Q: What does PBE give for monoclinic Cr₃Se₄ (-0.8% uniaxial strain along [010])?
A: The volume is 19.9 Å³/atom.

Task: estimate the PBE result for monoclinic Y₂TaNbO₈ [C2] (+3% uniaxial strain along [010]).
Answer: energy relative to the unstrained cell 5.373 meV/atom and uniaxial stress, positive in tension 4.694 GPa

Q: What does rev-vdW-DF2 give for tetragonal Pb₂TeSe [P4/mmm]?
A: The volume is 32.1 Å³/atom.

Task: estimate the LAK result for tetragonal LiHg₆Cd [P4/mmm] (on the lattice of LiAu6Cd).
Answer: calculated band gap 0.00 eV

Q: What does WC give for rhombohedral VNbCN [R3m] (-2.4% biaxial strain in the (0001) plane, other dimensions held)?
A: The density of states within about 0.2 eV of the Fermi level is 0.408 states/eV per atom and the mean Fermi velocity is 4.862 10⁵ m/s.

Task: estimate the MACE-MPA-0 (machine-learned potential) result for trigonal Nb₃TiC₃Si [P3m1].
Answer: shear modulus (Hill average) 119.8 GPa, Young's modulus (Hill average) 305.0 GPa, elastic constant C11 391.9 GPa, elastic constant C12 150.9 GPa, elastic constant C13 161.6 GPa and elastic constant C33 298.1 GPa

Q: What does r²SCAN give for Ag2MnGe2O6 [Fdd2]?
A: The largest spin moment on one atom is 4.470 μB.

Task: estimate the PBE result for a 2D sheet of ScSbSe₂Te (+1% biaxial strain in its plane) (remark: without LO-TO splitting).
Answer: top optical phonon 244 cm-1

Q: What does WC give for In7Ga [Cmmm] (+1.5% uniaxial strain along [100])?
A: The density of states within about 0.2 eV of the Fermi level is 0.463 states/eV per atom.

Q: What does WC give for rhombohedral perovskite CsGeCl₃ (-0.75% biaxial strain in the (0001) plane)?
A: The volume is 28.8 Å³/atom.

Task: estimate the RPBE result for trigonal WMoSe₂Te₂ [P3m1].
Answer: hole mass (harmonic mean over directions) 1.148 m_e

Task: estimate the PET-OMat-S (machine-learned potential) result for HfSi3C2Ge2 [P3m1] (at 3 GPa).
Answer: volume 14.8 Å³/atom